Within hybrid DFT (HSE06), TlNaTe₂ in I4/mcm is found to have a calculated energy band gap of 0.12 eV. In experiments on CuAg3S2 (jalpaite, I41/amd), the band gap is 1.05 eV (298 K, direct). CuAg₃S₂ in Pmmn was studied in hybrid DFT (HSE06), where its calculated energy band gap equals 1.11 eV. Within G0W0 with spin-orbit coupling, AuBa₂N in P-3m1 is found to have a calculated energy band gap of 0.96 eV. Within hybrid DFT (HSE06), KAlH4 in Cmcm is found to have a calculated energy band gap of 3.49 eV. Within DFT (r2SCAN), GaPt₂Sc in P6₃/mmc is found to have a calculated energy band gap of 0.00 eV. Measurements on RbMoO3(IO3) (Pna21) find a band gap of 3.1 eV (approximate). Within hybrid DFT (HSE06), RbMoO3(IO3) in Pna21 is found to have a calculated energy band gap of 3.75 eV. Within G0W0 with spin-orbit coupling, CsSnIF2 in Cm is found to have a calculated energy band gap of 5.55 eV. Within DFT (r2SCAN), Ni2Zn3 in P4132 is found to have a calculated energy band gap of 0.00 eV. Within DFT (r2SCAN), Au₂BaRa₂ in P4/mbm is found to have a calculated energy band gap of 0.00 eV. As measured, SnI2 (C2/m) has a band gap of 2.4 eV. Within hybrid DFT (HSE06), SnI2 in C2/m is found to have a calculated energy band gap of 1.97 eV. SnPbLi₂F₆ in R3m was studied in hybrid DFT (HSE06), where its calculated energy band gap equals 4.67 eV. Within DFT (PBEsol), RbNaMg2F6 in R3 is found to have a calculated energy band gap of 6.52 eV.